According to DFT-r2SCAN, the (110) surface of Ag3SbO4 in P4122 (ending in AgO over SbO2, from the bulk band edges) has an EA of 5.35 eV.
According to r2SCAN+rVV10, K2SmP2S7(001) surface in #5 (top layer K, then S, from the bulk band edges) (remark: 4f levels left out) has an EA of 2.42 eV.
At the DFT-r2SCAN level, Mn2RuSn(001) surface in #119 (top layer MnRu, then MnSn) shows a work function of 4.28 eV.
At the DFT-HSE06 level, Ca2YSbO6(11-20) surface in #148 (top layer O, then O and O, from the bulk band edges) shows an IP of 7.06 eV.
At the DFT-r2SCAN level, Ca3AlO(111) surface in #221 (top layer a half layer of O, then Ca3Al) shows a specific surface energy of 1.06 J m-2.
According to r2SCAN+rVV10 with HSE06 band edges, Pr substituting for Mg (Pr(Mg)) in Mg(NH3)2Cl2 (magnesium chloride diammoniate) in #12 (μi fixed by the host's decomposition phases) (remark: The perfect crystal gains by a distortion that a defect or a carrier set off in another calculation, so it is probably unstable at 0 K, and these numbers are for the undistorted form) has an E_form at the VBM (q = +1) of -2.26 eV, an E_form at the VBM (q = 0) of 2.82 eV and an E_form at the VBM (q = -1) of 9.30 eV.
Experimentally, ZnS (phase not stated) has an ionisation energy of 7.5 eV. According to DFT-r2SCAN, 6H-zinc sulfide(10-10) surface in #186 (top layer a half layer of ZnS, then ZnS, from the bulk band edges) has an IP of 6.38 eV.
At the r2SCAN with HSE06 band edges level, Mg substituting for Sc (Mg(Sc)) in ScIn(BO3)2 in #148 (remark: further charges may be stable) shows a (0/-) acceptor level above the valence band of 1.27 eV and a (0/-) acceptor level below the conduction band of 4.71 eV.
According to r2SCAN with HSE06 band edges, B vacancy in Mg3(BO3)2 in Pnnm (remark: further charges may be stable) has a PL FWHM (300 K, electron capture, initial charge -1) of 0.64 eV.
At the DFT-r2SCAN level, Sr3Fe2RuO9(0001) surface in #164 (top layer Fe, then SrO3) shows a work function of 2.64 eV.
According to DFT-r2SCAN, ScCuSi(10-10) surface in #189 (top layer Sc, then Si) has a surface relaxation Δz of the outer Sc atoms (relative to the slab center, outward positive) of -0.10 angstrom.
At the r2SCAN+rVV10 with HSE06 band edges level, a native Br interstitial (Br(i)) in BaThBr6 in #51 shows a N_unpaired (q = +1) of 0.00, a N_unpaired (q = 0) of 1 and a N_unpaired (q = -1) of 0.00.